Computed values

rSCAN run on ordered Al0.25In0.5Ga0.25As (space group P-42m, No. 111), +0.8% uniaxial strain along [001] finished: hole mass (harmonic mean over directions) = 0.113 m_e
GFN1-xTB (tight binding) run on 24R-silicon carbide (space group R3m, No. 160), -1% biaxial strain in the (0001) plane finished: hole mass (harmonic mean over directions) = 1.059 m_e [measured: unstrained SiC (phase not stated): hole mass 1 m_e]
rev-vdW-DF2 run on ScGe2SbS5 (space group P3m1, No. 156), -2% biaxial strain in the (0001) plane (remark: doubtful) finished: hole mass (harmonic mean over directions) = 1.211 m_e
r2SCAN meta-GGA run on SrAl2SnO6 (space group I-42m, No. 121), at 4 GPa finished: hole mass (harmonic mean over directions) = 1.254 m_e